Calculated properties

C₉H₇ClN₂O₂ [P-1, #2] | r²SCAN+rVV10 | electron effective mass mn* (density of states) 6.5 m₀ | 300 K effective density of conduction-band states NC 4.2e+20 per cm³ | energy separation to the next conduction band 0.09 eV | hole effective mass mp* 2.8 m₀ | density of states effective mass of holes 5.7 m₀ | Nv at 300 K 3.4e+20 per cm³
AgPdSn2F11 [C2/m] | r²SCAN | electron effective mass mn* (density of states) 5.0 m₀ | 300 K effective density of conduction-band states NC 2.8e+20 per cm³ | separation between the lowest conduction band and the next one of the same spin 0.22 eV | hole effective mass mp* 5.2 m₀ | density of states effective mass of holes 12 m₀ | Nv at 300 K 1.1e+21 per cm³